DFT results

Formula; Space group; System; Method; Calculated direct band gap [eV]
Fr-Cu-Ag-Bi compound Fr3CuAg2Bi2; C2/m; cell parameters taken from Fr3CuAg2Sb2; DSH; 1.895